Calculated properties

Compound; Symmetry; System; Theory; Bulk modulus B [GPa]
RuCu3Al4; P4/mmm; -; r²SCAN; 156
In3Ni2Zr; P6/mmm; -; PET-OMat-S (machine-learned potential); 109
Ni4AuFe2; Imm2; -; EAM (force field); 139
IrRe3; Pm-3m; -; r²SCAN; 401
GdYO4; C2/m; C2/m order with 64% unlike pairs; MACE-MPA-0 (machine-learned potential); 150
PbSr4O5; I4/mmm; -; SevenNet-l3i5 (machine-learned potential); 80
SiP4Se7; P-3m1; -; BEEF-vdW; 19
Al3Ga5AsSb7; Pmm2; -; PET-OMAD-S (machine-learned potential); 51
Zr2Al3; Cmcm; -; PBEsol; 113
PdPbS; Pca21; on the lattice of PdSnS; PET-OMat-S (machine-learned potential); 112
Mn4LaCaAs4; P4/mmm; -; r²SCAN; 46
CsGeO6I; P312; -; AM05; 53